DFT results

| Formula | Space group | System | Theory | Theoretical band gap [eV] |
|---|---|---|---|---|
| CuLi intermetallic | No. 221 | keeping the PdLi lattice | GW (G₀W₀@PBEsol) | 0.00 |